Relaxed structures from a DFT study of these cases:
- the reaction Zr* + F* + C2H6(g) → Zr(C2H5)* + HF(g) at a top Zr atom (originally bonded to 6 F) on amorphous ZrF4
- the reaction Zr(C2H5)* + 3 F* → Zr vacancy + ZrF3(C2H5)(g) at a top Zr atom (originally bonded to 6 F) on amorphous ZrF4
- the reaction Zr* + 4 F* → Zr vacancy + ZrF4(g) at a top Zr atom (originally bonded to 6 F) on amorphous ZrF4
- the reaction Zr* + 4 F* + C2H6(g) → Zr vacancy + ZrF3(C2H5)(g) + HF(g) at a top Zr atom (originally bonded to 6 F) on amorphous ZrF4
- the reaction Zr* + F* + Zn(C2H5)2(g) → Zr(C2H5)* + ZnF(C2H5)(g) at a top Zr atom (originally bonded to 6 F) on amorphous ZrF4
- the reaction Zr* + 4 F* + Zn(C2H5)2(g) → Zr vacancy + ZrF3(C2H5)(g) + ZnF(C2H5)(g) at a top Zr atom (originally bonded to 6 F) on amorphous ZrF4
- a top Zr atom (originally bonded to 6 F) carrying 1 C2H5 (the surface has 1 F fewer) on amorphous ZrF4

They can include metastable forms and reference structures, such as a clean host or a free molecule. Learned potentials proposed many of the starting structures, and made any amorphous part.

A slab (C2F83H5Zr21), relaxed in r2SCAN+rVV10 with the first 29 atoms held:
111
Lattice="11.8 0 0 0 11.8 0 0 0 32.5" pbc="T T F"
F 5.17 3.667 6
F 0.532 4.225 6.299
F 5.885 0.834 6.603
F 3.021 1.759 6.646
F 0.841 9.251 6.901
F 9.832 0.775 7.142
Zr 4.769 2.257 7.186
F 8.232 7.753 7.41
F 10.081 3.403 7.685
F 5.358 6.38 7.696
F 0.776 6.566 7.722
Zr 11.765 4.638 8.037
F 10.121 5.927 7.964
F 6.467 2.883 8.49
F 3.026 7.664 8.563
Zr 1.106 8.451 8.568
F 0.235 2.608 8.72
F 3.941 3.478 8.74
F 10.767 8.273 8.673
F 2.725 10.107 8.707
Zr 10.246 1.605 8.767
F 4.37 0.72 8.857
F 1.751 4.505 8.991
F 11.655 0.06 9.06
Zr 8.93 7.241 9.077
F 4.989 9.115 9.229
Zr 4.928 7.051 9.395
F 8.822 0.213 9.552
F 8.221 5.291 9.582
F 6.931 7.461 9.713
F 8.894 2.823 9.784
F 8.554 9.285 9.759
Zr 4.131 10.9 9.955
F 6.306 10.949 10.032
F 11.125 4.897 10.077
F 5.789 5.221 10.099
F 0.648 9.698 10.084
F 3.444 5.91 10.202
F 0.817 7.106 10.239
Zr 7.028 3.538 10.328
Zr 3.086 3.907 10.593
F 2.246 11.652 10.575
F 10.867 1.407 10.846
F 2.131 2.29 10.831
F 5.003 3.106 10.938
F 9.975 7.087 10.887
F 7.013 1.692 11.017
Zr 8.106 10.816 11.081
Zr 0.282 11.544 11.129
F 10.283 10.583 11.154
F 3.572 9.545 11.394
F 1.389 4.762 11.462
F 5.015 7.506 11.48
F 4.506 0.3 11.576
Zr 11.634 6.102 11.767
F 7.709 4.067 12.149
F 2.525 7.285 12.301
F 8.291 9.209 12.316
F 8.879 0.341 12.396
F 10.064 5.06 12.533
F 0.826 10.173 12.517
F 6.574 11.061 12.49
F 3.598 4.396 12.552
F 0.649 0.925 12.734
F 11.642 7.906 12.711
F 8.064 6.648 13.025
Zr 3.96 8.302 13.118
F 0.522 5.628 13.575
F 6.04 8.411 13.608
F 4.405 10.291 13.633
Zr 5.209 0.471 13.656
F 3.111 0.821 13.672
F 5.132 2.545 13.719
F 9.184 2.568 13.862
F 10.593 10.855 13.928
F 6.232 4.922 13.954
Zr 8.439 4.716 14.089
F 7.133 1.009 14.205
F 4.334 6.589 14.158
F 0.651 3.235 14.33
Zr 7.985 8.313 14.346
F 2.37 8.865 14.291
Zr 9.215 0.579 14.53
F 10.005 8.409 14.511
Zr 0.229 9.292 14.463
Zr 4.316 4.424 14.594
F 8.226 10.442 14.56
Zr 1.427 1.436 14.794
F 1.248 11.125 14.787
F 3.041 2.864 15.034
F 10.264 4.781 15.029
F 11.122 1.201 15.087
F 2.582 5.326 15.271
F 8.308 6.429 15.313
F 0.571 7.419 15.256
F 4.972 0.202 15.493
F 7.79 3.786 15.592
Zr 0.453 5.21 15.686
F 7.131 8.572 16.003
F 11.525 9.692 16.236
F 8.798 0.639 16.346
F 5.005 4.403 16.329
F 1.732 1.14 16.61
F 0.843 3.743 16.839
H 10.539 6.969 17.1
H 1.59 6.223 17.306
C 11.165 6.117 17.353
H 10.612 5.378 17.929
C 0.701 6.493 17.954
H 0.829 7.567 18.081
H 0.923 5.964 18.879

A slab (C2F83H5Zr21), relaxed in r2SCAN+rVV10 with the first 29 atoms held:
111
Lattice="11.8 0 0 0 11.8 0 0 0 32.5" pbc="T T F"
F 5.17 3.667 6
F 0.532 4.225 6.299
F 5.885 0.834 6.603
F 3.021 1.759 6.646
F 0.841 9.251 6.901
F 9.832 0.775 7.142
Zr 4.769 2.257 7.186
F 8.232 7.753 7.41
F 10.081 3.403 7.685
F 5.358 6.38 7.696
F 0.776 6.566 7.722
Zr 11.765 4.638 8.037
F 10.121 5.927 7.964
F 6.467 2.883 8.49
F 3.026 7.664 8.563
Zr 1.106 8.451 8.568
F 0.235 2.608 8.72
F 3.941 3.478 8.74
F 10.767 8.273 8.673
F 2.725 10.107 8.707
Zr 10.246 1.605 8.767
F 4.37 0.72 8.857
F 1.751 4.505 8.991
F 11.655 0.06 9.06
Zr 8.93 7.241 9.077
F 4.989 9.115 9.229
Zr 4.928 7.051 9.395
F 8.822 0.213 9.552
F 8.221 5.291 9.582
F 6.929 7.453 9.741
F 8.905 2.826 9.792
F 8.546 9.289 9.771
Zr 4.121 10.897 9.961
F 6.295 10.956 10.044
F 11.183 4.896 10.094
F 5.762 5.203 10.1
F 3.411 5.923 10.119
F 0.645 9.7 10.097
F 0.806 7.113 10.25
Zr 7.03 3.533 10.342
Zr 3.121 3.919 10.564
F 2.229 11.661 10.555
F 2.175 2.3 10.815
F 10.873 1.403 10.855
F 5.016 3.03 10.884
F 10.002 7.055 10.874
F 7.046 1.684 11.02
Zr 8.097 10.832 11.078
Zr 0.276 11.541 11.114
F 10.271 10.586 11.159
F 3.506 9.521 11.372
F 1.449 4.746 11.507
F 4.925 7.481 11.492
F 4.463 0.254 11.608
Zr 11.678 6.092 11.818
F 7.65 4.142 12.166
F 3.883 4.668 12.334
F 2.408 7.269 12.287
F 8.232 9.238 12.331
F 8.872 0.391 12.362
F 10.11 5.015 12.518
F 6.561 11.073 12.502
F 0.782 10.212 12.554
F 0.749 0.991 12.674
F 11.587 7.894 12.773
F 8.136 6.712 13.047
Zr 3.853 8.271 13.118
F 5.036 2.476 13.584
F 0.599 5.575 13.633
F 5.946 8.313 13.609
F 4.368 10.214 13.617
Zr 5.218 0.42 13.686
F 3.168 0.66 13.882
F 9.183 2.709 13.894
F 2.616 3.031 13.87
F 10.537 10.914 13.897
F 6.152 4.925 14.039
F 7.128 1.152 14.133
Zr 8.42 4.856 14.112
F 4.151 6.57 14.209
F 2.226 8.84 14.294
Zr 4.201 4.355 14.404
Zr 7.865 8.414 14.379
Zr 9.156 0.678 14.496
F 9.88 8.514 14.529
Zr 0.104 9.355 14.483
F 8.164 10.58 14.528
Zr 1.399 1.487 14.706
F 11.115 1.271 14.923
F 1.155 11.209 14.858
F 10.156 5.428 14.982
F 0.61 3.322 15.24
F 7.924 6.574 15.348
F 0.277 7.468 15.323
F 2.553 5.065 15.367
F 5.223 0.001 15.504
F 7.885 3.955 15.671
Zr 0.431 5.381 15.85
F 4.695 3.543 16.017
F 7.014 8.847 16
F 11.407 9.803 16.243
F 8.832 0.745 16.327
F 2.227 1.436 16.382
H 2.3 7.015 17.093
F 11.197 4.582 17.216
C 1.518 6.363 17.501
H 2.025 5.525 18.004
H 0.043 7.903 17.954
C 0.603 7.112 18.461
H 11.682 6.438 18.927
H 1.165 7.597 19.264

A slab (C2F83H5Zr21), relaxed in r2SCAN+rVV10 with the first 29 atoms held:
111
Lattice="11.8 0 0 0 11.8 0 0 0 32.5" pbc="T T F"
F 5.17 3.667 6
F 0.532 4.225 6.299
F 5.885 0.834 6.603
F 3.021 1.759 6.646
F 0.841 9.251 6.901
F 9.832 0.775 7.142
Zr 4.769 2.257 7.186
F 8.232 7.753 7.41
F 10.081 3.403 7.685
F 5.358 6.38 7.696
F 0.776 6.566 7.722
Zr 11.765 4.638 8.037
F 10.121 5.927 7.964
F 6.467 2.883 8.49
F 3.026 7.664 8.563
Zr 1.106 8.451 8.568
F 0.235 2.608 8.72
F 3.941 3.478 8.74
F 10.767 8.273 8.673
F 2.725 10.107 8.707
Zr 10.246 1.605 8.767
F 4.37 0.72 8.857
F 1.751 4.505 8.991
F 11.655 0.06 9.06
Zr 8.93 7.241 9.077
F 4.989 9.115 9.229
Zr 4.928 7.051 9.395
F 8.822 0.213 9.552
F 8.221 5.291 9.582
F 6.93 7.468 9.719
F 8.894 2.818 9.784
F 8.559 9.288 9.772
Zr 4.132 10.897 9.954
F 6.31 10.948 10.041
F 11.123 4.9 10.072
F 5.797 5.23 10.099
F 0.647 9.695 10.092
F 3.447 5.897 10.194
F 0.805 7.106 10.23
Zr 7.032 3.545 10.332
Zr 3.077 3.896 10.586
F 2.249 11.638 10.584
F 2.135 2.267 10.798
F 10.873 1.403 10.852
F 5.006 3.119 10.935
F 9.969 7.069 10.886
F 7.013 1.702 11.031
Zr 8.11 10.825 11.084
Zr 0.285 11.541 11.135
F 10.279 10.587 11.168
F 1.376 4.737 11.439
F 3.574 9.549 11.398
F 4.977 7.494 11.485
F 4.513 0.295 11.575
Zr 11.642 6.107 11.768
F 7.74 4.118 12.129
F 2.472 7.311 12.239
F 8.263 9.23 12.331
F 8.875 0.377 12.384
F 0.801 10.172 12.541
F 6.565 11.053 12.505
F 3.565 4.353 12.556
F 10.126 5.01 12.555
F 0.687 0.935 12.724
F 11.571 7.907 12.732
F 8.168 6.705 13.034
Zr 3.9 8.277 13.121
F 0.646 5.682 13.538
F 5.986 8.365 13.6
Zr 5.22 0.446 13.652
F 3.128 0.786 13.659
F 5.133 2.523 13.667
F 4.366 10.257 13.654
F 9.195 2.673 13.9
F 6.223 4.909 13.9
F 10.587 10.888 13.938
Zr 8.427 4.831 14.084
F 4.25 6.543 14.134
F 7.133 1.067 14.18
F 2.277 8.771 14.314
F 0.833 3.279 14.398
Zr 7.905 8.399 14.379
Zr 9.216 0.653 14.514
F 9.916 8.475 14.549
Zr 0.153 9.286 14.486
F 8.211 10.539 14.539
Zr 4.332 4.355 14.575
Zr 1.462 1.396 14.796
F 1.265 11.115 14.817
F 11.148 1.263 14.984
F 10.183 5.352 15.032
F 3.16 2.735 15.137
F 2.541 5.139 15.206
F 7.964 6.534 15.329
F 0.307 7.391 15.305
F 5.001 0.179 15.491
F 7.855 3.921 15.627
Zr 0.448 5.19 15.639
F 7.043 8.798 16.004
F 11.495 9.744 16.25
F 8.833 0.714 16.334
F 5.04 4.452 16.301
F 1.585 1.263 16.653
F 11.531 3.784 16.697
H 1.867 6.909 17.293
C 1.243 6.034 17.503
H 2.836 4.595 17.879
H 0.325 6.409 17.988
C 1.963 5.02 18.384
H 1.31 4.194 18.664
H 2.335 5.477 19.306

A slab (C2F83H5Zr21), relaxed in r2SCAN+rVV10 with the first 29 atoms held:
111
Lattice="11.8 0 0 0 11.8 0 0 0 32.5" pbc="T T F"
F 5.17 3.667 6
F 0.532 4.225 6.299
F 5.885 0.834 6.603
F 3.021 1.759 6.646
F 0.841 9.251 6.901
F 9.832 0.775 7.142
Zr 4.769 2.257 7.186
F 8.232 7.753 7.41
F 10.081 3.403 7.685
F 5.358 6.38 7.696
F 0.776 6.566 7.722
Zr 11.765 4.638 8.037
F 10.121 5.927 7.964
F 6.467 2.883 8.49
F 3.026 7.664 8.563
Zr 1.106 8.451 8.568
F 0.235 2.608 8.72
F 3.941 3.478 8.74
F 10.767 8.273 8.673
F 2.725 10.107 8.707
Zr 10.246 1.605 8.767
F 4.37 0.72 8.857
F 1.751 4.505 8.991
F 11.655 0.06 9.06
Zr 8.93 7.241 9.077
F 4.989 9.115 9.229
Zr 4.928 7.051 9.395
F 8.822 0.213 9.552
F 8.221 5.291 9.582
F 6.932 7.462 9.715
F 8.891 2.822 9.781
F 8.553 9.285 9.759
Zr 4.126 10.901 9.958
F 6.305 10.951 10.037
F 11.12 4.898 10.086
F 5.794 5.224 10.101
F 0.644 9.688 10.084
F 3.45 5.905 10.197
F 0.817 7.107 10.231
Zr 7.027 3.54 10.325
Zr 3.082 3.901 10.603
F 2.248 11.638 10.578
F 10.862 1.399 10.848
F 2.129 2.282 10.788
F 5.004 3.11 10.942
F 9.971 7.077 10.889
F 7.012 1.698 11.025
Zr 8.105 10.819 11.076
Zr 0.28 11.531 11.137
F 10.269 10.574 11.165
F 3.575 9.534 11.392
F 1.401 4.788 11.452
F 5.013 7.5 11.491
F 4.5 0.294 11.586
Zr 11.646 6.118 11.756
F 7.742 4.092 12.129
F 2.503 7.303 12.282
F 8.266 9.209 12.314
F 8.877 0.358 12.383
F 0.807 10.13 12.518
F 6.572 11.066 12.498
F 3.614 4.403 12.563
F 10.091 5.086 12.601
F 0.681 0.856 12.719
F 11.618 7.901 12.713
F 8.049 6.66 13.021
Zr 3.946 8.293 13.119
F 0.57 5.68 13.568
F 4.38 10.281 13.627
Zr 5.215 0.462 13.667
F 3.149 0.86 13.726
F 5.171 2.551 13.713
F 6.015 8.389 13.653
F 1.111 3.16 13.795
F 9.178 2.627 13.85
F 6.275 4.904 13.939
F 10.589 10.888 13.944
Zr 8.448 4.735 14.074
F 4.28 6.548 14.141
F 7.154 1.034 14.198
Zr 7.986 8.332 14.344
F 2.352 8.82 14.321
Zr 9.224 0.605 14.505
F 10 8.452 14.499
Zr 0.231 9.299 14.481
Zr 4.355 4.392 14.592
F 8.219 10.465 14.552
Zr 1.448 1.488 14.84
F 1.232 11.138 14.77
F 11.139 1.312 14.986
F 10.342 4.798 15.096
F 3.208 2.853 15.213
F 8.375 6.441 15.294
F 0.484 7.386 15.294
F 2.548 5.266 15.35
F 5.058 0.137 15.499
F 7.849 3.84 15.622
Zr 0.509 5.129 15.605
F 7.172 8.568 16.021
F 0.708 3.243 16.21
F 11.518 9.725 16.243
F 8.87 0.659 16.334
F 5.067 4.618 16.306
F 1.956 1.023 16.594
H 10.622 7.642 17.291
C 0.058 5.88 17.592
H 9.707 6.168 17.623
H 0.974 6.424 17.877
C 10.616 6.719 17.871
H 0.052 4.951 18.185
H 10.549 7.003 18.924
